We ran r²SCAN + T-matrix and Boltzmann transport on Fe on C's site in 3C-SiC (space group F-43m) (charge +2, 2 unpaired electrons, Fe relaxed off the site, like an interstitial beside a vacancy, no free-carrier scattering, 1e20 defects/cm³, 300 K, relaxation-time approximation) (remark: this method missed its lab check on dopants that give free carriers; the defect's scattering is probably a little low; leaves out scattering by the defect's spin or reorientation; may not be converged in the phonon mesh) and found that its phonon frequency at 50% thermal conductivity accumulation is 1.9 THz and its phonon mean-free-path threshold below which 50% of heat conduction occurs is 4400 nm.
We ran detailed balance with unit sticking on RPBE//rev-vdW-DF2 on adsorbed HI on the silicon-terminated (210) surface of HfSi (indexed with b < c < a) (remark: the same calculation in rev-vdW-DF2 missed its lab check on binding energies) and found that its log10 of the thermal desorption rate constant k_des in s⁻¹ at 200 °C is 12.5, its log10 of the thermal desorption rate constant k_des in s⁻¹ at 300 °C is 12.9 and its log10 of the thermal desorption rate constant k_des in s⁻¹ at 400 °C is 13.1.
We ran RPBE//r²SCAN+rVV10 on the reaction Cl* + H* → HCl(g) (recombinative desorption) at two neighbouring atoms of a step's edge (Ge-Cl and Ge-H) on otherwise H-covered Si(001)-2×1 with unrebonded SB steps (4.73 nm² cell) (remark: r2SCAN+rVV10 missed its lab check on barriers; a spin crossing wasn't calculated; a state with two lone dangling bonds may have a lower, spin-polarized form; the saddle may be that of another motion) and found that its activation barrier is 1.96 eV and its Ea,rev (from adsorbed products) is 0.11 eV.
When the O interstitial (O_i) in zinc-blende aluminum phosphide (space group F-43m) (μi = μi(pure element) for every species) is calculated with HSE06 (remark: a lower state may be missing; not checked against measurements), the defect formation enthalpy with the Fermi energy at midgap is -1.78 eV, the preferred defect charge q with the electron chemical potential at mid-gap is 0.00 e, the formation energy at the VBM for charge state 0 is -1.78 eV and the formation energy at the VBM for charge state -2 is 1.68 eV.